Y3Ru2Ga in P4/mmm; PBEsol; formation energy per atom -0.41 eV per atom
LaFe₂Ge₂ in I4/mmm, #139, +1.6% uniaxial strain along [100]; HSEsol; density of electronic states g(E) within roughly 0.2 eV on either side of the Fermi level 0.307 states/eV per atom; energy relative to the unstrained structure 2.852 meV per atom; tension-positive uniaxial stress 3.650 GPa
Ba₄CdTe₅ in I4/mmm, #139, on the lattice of Ba4SrTe5; PBEsol; calculated E_g 0.66 eV
Ba₂CN₂Br₂ in C2/m, #12; r2SCAN; average electron effective mass 0.44 mₑ
TiNiRu₅ in P4/mmm, #123; r2SCAN (remark: without LO-TO splitting); highest-frequency Γ mode without LO–TO splitting 300 cm⁻¹
ordered In₀.₂₅Al₀.₇₅P₀.₂₅Sb₀.₇₅ in R3m, #160; PBEsol (remark: without LO-TO splitting); highest-frequency Γ mode without LO–TO splitting 358 cm⁻¹
ZnGa2SiAs4 in I-42m, +2% biaxial strain in the (100) plane, other dimensions held; optB86b-vdW; calculated E_g 0.37 eV
TiV₂Ru in F-43m, #216, at 9 GPa; MS2; volume 13.3 A^3/atom
Na₃TaSe₂S₂ in Fmm2, #42; HSE06; volume 30.4 A^3/atom
Pd₃Zn in Pm-3m, #221; PBEsol (remark: doubtful); density of electronic states g(E) within roughly 0.2 eV on either side of the Fermi level 0.949 states/eV per atom; average band velocity magnitude at E_F 3.288 10⁵ m/s
ordered Ga₀.₅Al₀.₅BP₂ in Pm, #6, -2.4% biaxial strain in the (100) plane, other dimensions held; HSE06; calculated direct band gap 1.014 eV; energy relative to the unstrained structure 18.38 meV per atom; average in-plane normal stress (+ tensile, − compressive) -8.143 GPa
LaYIn₂O₆ in Pmn2₁, #31; HSE06; hole effective mass m_h* harmonically averaged over directions 1.022 mₑ; energy of mixing ΔE_mix (reference states: LaInO₃ and YInO₃, both in space group Pnma) 4.422 meV per atom
ordered In₀.₇₅Al₀.₂₅As₀.₂₅P₀.₇₅ in Pmm2, #25; r²SCAN0+SOC; volume 24.5 A^3/atom
PtNiCuAl3 in P3m1, -2.4% uniaxial strain along [1-100]; r2SCAN; cell length a 4.126 Å; unit-cell edge length c 5.176 Å; volumetric mass density 8.517 g/cm^3; mean nearest-neighbor separation 2.511 Å; min. Pt–1NN distance 2.556 Å; first-shell Pt bond distance (max.) 2.612 Å
Sn₂TiSe₆ in C2/m, #12; vdW-DF2; formation energy per atom -0.49 eV per atom
K₃HF₂ in Immm, #71; r²SCAN+D3(BJ)-ATM; average electron effective mass 1.06 mₑ
GaAl2BN4 in I-42m, -3% biaxial strain in the (001) plane; r2SCAN; energy relative to the unstrained structure 21.97 meV per atom; average in-plane normal stress (+ tensile, − compressive) -12.85 GPa
In₂AlAsSb₂ in P3m1, #156, +1% biaxial strain in the (0001) plane; PBEsol; volume 31.0 A^3/atom
Hf₂RhCu₃ in P4mm, #99; HSE06 (remark: without LO-TO splitting); highest-frequency Γ mode without LO–TO splitting 201 cm⁻¹
BaAg2GeSi in Fmm2; HSE12s; volume 22.6 A^3/atom
L12 Fe₃Ga in Pm-3m, #221, -1% biaxial strain in the (001) plane; r²SCAN+SOC; magnetization M 1.82 μB/atom
NiAs-type ScTe in P63/mmc; PET-MAD-S 1.6 (machine-learned potential); lowest Γ-point phonon frequency excluding acoustic modes (imaginary reported as negative) 119.4 cm⁻¹
MgLaScIn in F-43m, #216; AM05; formation energy per atom -0.30 eV per atom
MoSnS₃Se in C2/m, #12; mBEEF; density of electronic states g(E) within roughly 0.4 eV on either side of the Fermi level 0.484 states/eV per atom
V₂Ta₃ in R-3m, #166, on the lattice of V2Mo3; HSE06; density of electronic states g(E) within roughly 0.2 eV on either side of the Fermi level 0.907 states/eV per atom
Lu₃CoNi₂ in P4/mmm, #123; HSE06; magnetization M 0.27 μB/atom
Pt₆GaGe in I-42m, #121; PBEsol; formation energy per atom -0.41 eV per atom
Ga2O3 in P63/mmc; HSE06; calculated E_g 3.97 eV [experiment: Ga2O3 (C2/m): band gap = 4.9 eV (bulk)]
NiGa in Cmcm, #63; PBEsol; lowest Γ-point phonon frequency excluding acoustic modes (imaginary reported as negative) 57.38 cm⁻¹
ordered Sn₀.₁₂₅Si₀.₃₇₅Ge₀.₅ in R3m, #160; GFN1-xTB (tight binding) (remark: doubtful: the gap is so narrow that the bands may be crossed or inverted); calculated E_g 0.08 eV
MgAg₂SiTe₄ in I-42m, #121; B1WC; calculated direct band gap 1.431 eV
SrCa₂SiCl₂ in Immm, #71, on the lattice of SrPb2SiCl2; r²SCAN+rVV10; lowest Γ-point phonon frequency excluding acoustic modes (imaginary reported as negative) -42.74 cm⁻¹